With DFT (r2SCAN), we obtain for orthorhombic Ta₁₁ZrGe₂₄ [C222, #21] a shear modulus of 115 GPa and a Young's modulus of 278 GPa.